{"formula": "In3Al2PSb4", "sg": "C2", "case": "-1.5% equibiaxial strain in (001)", "xc": "DFT-HSE06", "calculated bandgap energy [eV]": 1.26}
{"formula": "D019 WCo3", "sg": "P63/mmc", "case": "+1.6% biaxial strain in the (10-10) plane", "xc": "DFT-HSE06", "calculated bandgap energy [eV]": 0.00}
{"formula": "InB2N3", "sg": "P63/m", "xc": "DFT (LDA)", "calculated bandgap energy [eV]": 1.88}
{"formula": "SbBr3 (antimony tribromide)", "sg": "P-31m", "xc": "GLLB-SC", "calculated bandgap energy [eV]": 3.41}
{"formula": "RaSrSTe", "sg": "P2/m", "case": "Pm order with 67% unlike pairs", "xc": "DFT-HSE06", "calculated bandgap energy [eV]": 2.56}
{"formula": "CaO2 (calcium peroxide)", "sg": "I4/mmm", "xc": "HSE12", "calculated bandgap energy [eV]": 5.62}
{"formula": "Mg5VO6", "sg": "C2/m", "xc": "DFT-HSE06", "calculated bandgap energy [eV]": 3.10}
{"formula": "CuZrP2", "sg": "P4/nmm", "xc": "SCAN", "calculated bandgap energy [eV]": 0.00}
{"formula": "Au2AlGaO4", "sg": "R-3m", "xc": "DFT-HSE06", "calculated bandgap energy [eV]": 1.38}
{"formula": "GaVO4", "sg": "P1", "case": "on the lattice of GaNbO4", "xc": "AM05", "calculated bandgap energy [eV]": 1.44}
{"formula": "MnRu3Co", "sg": "I4mm", "case": "with the lattice vectors of MnFe3Co", "xc": "DFT-HSE06", "calculated bandgap energy [eV]": 0.00}
{"formula": "NbMoO5", "sg": "P4/n", "case": "on the lattice of VMoO5", "xc": "DFT (LDA)", "calculated bandgap energy [eV]": 0.00}
{"formula": "BiSb3S3", "sg": "R-3m", "case": "+1% biaxial strain in the (0001) plane", "xc": "HSE06+D3(BJ)", "calculated bandgap energy [eV]": 0.00}
{"formula": "TiMoTaC3", "sg": "P3m1", "case": "pressure: 16 GPa", "xc": "DFT-HSE06", "calculated bandgap energy [eV]": 0.00}
{"formula": "TaTi3P2", "sg": "I4mm", "xc": "r2SCAN+SOC", "calculated bandgap energy [eV]": 0.00}
{"formula": "Ca6Ga2O", "sg": "Fm-3m", "xc": "HISS", "calculated bandgap energy [eV]": 0.00}
{"formula": "P (phosphorus)", "sg": "Cmme", "xc": "sX-LDA", "calculated bandgap energy [eV]": 0.00, "experiment": "P (bulk phosphorene (black phosphorus)): band gap = 0.3 eV (298 K, bulk)"}
{"formula": "MoSn3S6Se2", "sg": "C2/m", "case": "at 1 GPa", "xc": "DFT-r2SCAN", "calculated bandgap energy [eV]": 0.00}
{"formula": "C4N5Se3", "sg": "P-1", "case": "+1% biaxial strain in the (001) plane", "xc": "HSE03", "calculated bandgap energy [eV]": 0.00}
{"formula": "Ti3S4Te2", "sg": "C2/m", "case": "with the lattice vectors of Hf3S4Te2", "xc": "optB86b-vdW", "calculated bandgap energy [eV]": 0.00}
{"formula": "GeS2 (germanium disulfide)", "sg": "I-42d", "xc": "WC", "calculated bandgap energy [eV]": 2.66, "experiment": "GeS2 (amorphous, glass): optical gap = 3.2 eV (approximate)"}
{"formula": "MnCdS2", "sg": "P-4m2", "xc": "DFT-HSE06", "remark": "not the ground state", "calculated bandgap energy [eV]": 2.14, "experiment": "Mn0.5Cd0.5S (alloy): optical gap = 2.24 eV (powder, direct-gap plot, (αhν)^2, diffuse reflectance Tauc plot)"}
{"formula": "MgZrCoIn", "sg": "F-43m", "case": "with the lattice vectors of MgZrIrIn", "xc": "rev-vdW-DF2+SOC", "calculated bandgap energy [eV]": 0.31}
{"formula": "2H-niobium disulfide", "case": "uniaxial ε_[1-100] = +1.5%, ε_⊥ = 0", "xc": "rSCAN", "calculated bandgap energy [eV]": 0.00, "experiment": "unstrained NbS2 (2H, P63/mmc): band gap = 0 eV (a metal, no gap)"}
{"formula": "HfRh", "sg": "Pmma", "case": "on the lattice of NbRh", "xc": "DFT-HSE06", "calculated bandgap energy [eV]": 0.00, "experiment": "unstrained HfRh (phase not stated): band gap = 0 eV (a metal, no gap)"}
{"formula": "SnGeSeTe", "sg": "R3m", "case": "+2% biaxial strain in the (10-10) plane", "xc": "DFT-PBEsol", "remark": "doubtful: the gap is so narrow that the bands may be crossed or inverted", "calculated bandgap energy [eV]": 0.05}
{"formula": "Rh2Pd3", "sg": "R-3m", "case": "pressure: 2 GPa", "xc": "DFT-PBEsol", "calculated bandgap energy [eV]": 0.00}
{"formula": "Pd12In3Sn", "sg": "P4/mmm", "case": "on the lattice of Ag12In3Sn", "xc": "DFT (LDA)", "calculated bandgap energy [eV]": 0.00}
{"formula": "MgZn2SeTe2", "sg": "Immm", "xc": "HSEsol", "calculated bandgap energy [eV]": 0.00}
{"formula": "Co2CuSi2", "sg": "R3m", "xc": "HISS", "calculated bandgap energy [eV]": 0.00}
{"formula": "Ag3TlZrS4", "sg": "P-43m", "case": "-0.5% equibiaxial strain in (001)", "xc": "DD-PBE0", "calculated bandgap energy [eV]": 3.07}
{"formula": "Li3GaN2 (lithium gallium nitride)", "sg": "Ia-3", "xc": "DFT-PBEsol", "calculated bandgap energy [eV]": 2.53, "experiment": "optical gap = 4.15 eV (optical absorbance)"}